1. zinc-blende AlP (F-43m), (110) surface, 7.7 Å film: DFT-PBEsol mean distance to the nearest neighbour 2.333 Å, distance between the film's outermost nuclei 6.200 Å, shortest distance between two atoms 2.325 Å
2. CdTe (110) surface, 18.4 Å film: PET-MAD-S 1.6 (machine-learned potential) surface energy 0.29 J/m2
3. ScIn<sub>3</sub>Al<sub>2</sub>N<sub>6</sub> (P3m1): B3LYP computed widest gap near the Fermi level 2.343 eV, computed gap between filled and empty levels 2.343 eV
4. MoReS<sub>4</sub> (C2/m), ultrathin sheet, 1 layer: optB88-vdW cleavage energy 0.50 J/m2
5. CuTe2Cl (P21/c), sheet, 2 layers: DFT-HSE06 electron affinity 4.40 eV
6. hexagonal MoP (11-20) surface, 6.4 Å film: DFT-PBEsol work function 4.61 eV
7. BaAg<sub>2</sub>As<sub>2</sub> (I4/mmm): DFT-PBE computed band gap 0.00 eV
8. Ba<sub>2</sub>HgBi<sub>2</sub> (Ibam): DFT-PBEsol energy of formation -0.77 eV/atom
9. fluorite PaO<sub>2</sub>: DFT-PBEsol density of states within about 0.4 eV of the Fermi level 1.029 states/eV per atom
10. Ti<sub>2</sub>VFe<sub>3</sub> (P-3m1): DFT-PBEsol volume 12.0 Å³/atom
11. beta-SnTe (001) surface, 9.4 Å film: WC electron affinity 3.98 eV; vs measured: SnTe (cubic, Fm-3m): electron affinity = 4.5 eV (298 K)
12. Fe2P-type Pt2Ge (P-62m), (10-10) surface, 17.7 Å film: DFT-PBE surface energy 1.26 J/m2
13. HfTiZrSe4Te2 (Cm): rev-vdW-DF2 volume 26.3 Å³/atom
14. YLuO<sub>3</sub> (C2/m): vdW-DF-C09 (remark: doubtful) mean electron mass 0.47 m_e
15. VNbO5 (P2/m): DFT-PBEsol density 3.427 g/cm³, mean distance to the nearest neighbour 1.764 Å, lattice constant b 3.396 Å, β of the conventional cell 91.48 °, mean distance from V to its 5 nearest neighbours 1.816 Å
16. ordered Sn<sub>0.2</sub>Ge<sub>0.8</sub> (C2/m), neutral hydrogen in an interstitial position, 30-atom cell, Ge-rich: DFT-PBEsol defect formation energy 1.27 eV
17. chalcopyrite CdSnP<sub>2</sub> (110) surface, 6.3 Å film: HSE06@PBE electron affinity 4.57 eV; vs measured: CdSnP2 (chalcopyrite, I-42d): electron affinity = 4.41 eV
18. ordered Hf<sub>0.75</sub>Zr<sub>0.25</sub>O<sub>2</sub> (Amm2), tantalum incorporated on the hafnium sublattice (site 1 of 2), 1 in 6: mBJ net spin moment of the cell 1 μB, largest spin moment on one atom 0.797 μB
19. Sc<sub>2</sub>MgO<sub>4</sub> (Fd-3m), neutral magnesium vacancy, 28-atom cell, from the pure elements: AM05 (remark: doubtful: it includes the strain energy of another functional's geometry) defect formation energy 9.03 eV
20. AlBN2 (P3m1), (11-20) surface, 5.7 Å film: DFT-PBEsol ionization energy 5.15 eV
21. WTiO4 (Imm2), (100) surface, 6.0 Å film: PET-OMat-S (machine-learned potential) surface energy 0.44 J/m2
22. InGaPAs (11-20) surface (P3m1), 8.3 Å film: PET-OMAD-S (machine-learned potential) surface energy 0.59 J/m2
23. ordered GaTe0.25Se0.25S0.5 (No. 6): GW (G0W0 from PBE) computed band gap 1.77 eV
24. Y<sub>2</sub>O<sub>3</sub> (0001) surface (R-3c), 15.2 Å film: DFT-PBE ionization energy 3.46 eV
25. TiBiAlRuO6 (R3): DFT-PBE mean electron mass 3.40 m_e
26. Pb<sub>4</sub>Sn<sub>4</sub>S<sub>4</sub>TeSe<sub>3</sub> (R3m): PET-OMat-S (machine-learned potential) elastic Debye temperature 173.0 K
27. VMoN<sub>2</sub> (11-20) surface (P-6m2), 5.7 Å film: DFT (LDA) (remark: doubtful: it includes the strain energy of another functional's geometry) surface energy 2.77 J/m2
28. Mg<sub>4</sub>Ge<sub>2</sub>SnSiN<sub>8</sub> (P1): DFT-PBEsol (remark: doubtful) hole mass (harmonic mean over directions) 0.627 m_e
29. Zr<sub>2</sub>N (P4<sub>2</sub>/mnm), oxygen incorporated on the nitrogen sublattice, 1 in 8: DFT-r2SCAN lattice constant a 5.414 Å, lattice constant c 3.302 Å, mean distance from the doped site to its 6 nearest neighbours 2.289 Å, change in volume per atom -0.150 %
30. ordered Al<sub>0.2</sub>Sc<sub>0.8</sub>N (I4/m): DFT-PBEsol lattice constant a 6.938 Å, lattice constant c 4.423 Å, density 4.318 g/cm³, mean distance to the nearest neighbour 2.154 Å, shortest distance between two atoms 2.127 Å
31. SiGe7 (Cm), neutral Si vacancy, 32-atom cell, Si-rich: PET-MAD-S 1.6 (machine-learned potential) defect formation energy 2.51 eV
32. TiOsP (P31m), neutral osmium vacancy, 27-atom cell, from the pure elements: MACE-MPA-0 (machine-learned potential) defect formation energy 0.90 eV